First-principles data

Within r²SCAN, the (10-11) facet of Be2 Mg1 N2 (P-3m1, No. 164) (9.1 Å thin film) is found to have a specific surface energy of 1.22 J/m2. Ba1 Ge2 Rh2 (I4/mmm, No. 139) was studied in r²SCAN, where its unit cell dimension a equals 4.187 Å, its length of lattice vector c equals 12.20 Å, its density ρ equals 7.586 g/cm³, its mean nearest-neighbour distance equals 2.640 Å and its closest atom–atom distance equals 2.432 Å. A neutral Ne interstitial defect (Ne_i) in Sn3 Te4 (R-3m, No. 166) (28-atom host supercell, Sn-rich regime) was studied in rVV10, where its energy of formation equals 0.63 eV. Sb replacing Ti (Sb_Ti) in Ag1 Ti2 (I4/mmm, No. 139) (sublattice concentration 1/18) was studied in r²SCAN, where its unit cell dimension a equals 2.918 Å, its length of lattice vector c equals 12.15 Å, its mean dopant–neighbour distance over the 12 closest atoms equals 2.925 Å and its atomic volume change ΔΩ/Ω0 equals 0.916 %.